First-principles data

a-In20S20Se46Te14; r2SCAN+rVV10 (remark: a learned potential made the glass); mass density 4.828 g/cc; E-modulus 23.903 GPa; average coordination number 2.940; bond length averaged over all bonds 2.589 Å; energy of formation ΔE_f -0.230 eV per atom
Al0.9Y0.1 metallic glass; r²SCAN (remark: a learned potential made the glass; some cells are partly ordered; this method failed its lab check); total thermal conductivity at 100 K 4.92 W/(m·K); total thermal conductivity at 150 K 7.24 W/(m·K); total thermal conductivity at 200 K 9.45 W/(m·K); total thermal conductivity at 250 K 11.6 W/(m·K); total thermal conductivity at 400 K 17.9 W/(m·K); total thermal conductivity at 500 K 22.0 W/(m·K)
Mo11Nb13Ni14W62 metallic glass; r²SCAN (remark: a learned potential made the glass; some cells are partly ordered); harmonic vibrational heat capacity per unit mass at 100 K 0.117 J/(g K); harmonic vibrational heat capacity per unit mass at 150 K 0.143 J/(g K); harmonic vibrational heat capacity per unit mass at 200 K 0.154 J/(g K); harmonic vibrational heat capacity per unit mass at 250 K 0.160 J/(g K); harmonic vibrational heat capacity per unit mass at 300 K 0.164 J/(g K); harmonic vibrational heat capacity per unit mass at 400 K 0.167 J/(g K)
a-Ti0.43Nb0.29Si0.28O2.145; r2SCAN+rVV10 (remark: a learned potential made the glass); harmonic vibrational heat capacity per unit mass at 100 K 0.229 J/(g K); harmonic vibrational heat capacity per unit mass at 150 K 0.358 J/(g K); harmonic vibrational heat capacity per unit mass at 200 K 0.461 J/(g K); harmonic vibrational heat capacity per unit mass at 250 K 0.542 J/(g K); harmonic vibrational heat capacity per unit mass at 300 K 0.604 J/(g K); harmonic vibrational heat capacity per unit mass at 400 K 0.691 J/(g K)